DFT results

r2SCAN+rVV10 gives the reaction Si-N + HBr → Si-Br + H-N of one molecule with one Si-N bond in amorphous Si36N22C28H54 (SiCN:H, [H] = 39 at.%) (at one 1.76 Å bond picked for a low transition state, with the attacked Si bonded to 1 H, 1 N and 2 C, and the leaving N to 3 Si at angles of 112° and 128° to the bond, at the transition state) (remark: the glass is a bond-switching model; a higher saddle may lie on the way) an internuclear distance r between the attacked silicon and the leaving nitrogen of 2.10 Å, a Si(attacked)–Br(molecule) distance of 2.71 Å, an internuclear distance r from the transferred H to the Br of the attacking molecule of 2.20 Å and a distance between the leaving N and the transferred H of 1.03 Å.
ωB97M-V//r2SCAN+rVV10 gives the reaction N2(g) → N2* (addition to dangling bonds; one N atom bonds to each site) at two neighbouring top atoms (bare C and bare C) on otherwise H-covered 4H-SiC(000-1) (0.98 nm² cell) (remark: not checked against measurements) an adsorption energy of the reactant before it reacts (negative values mean binding) of -0.13 eV and a reaction energy ΔE, separated reactants → product of 0.09 eV.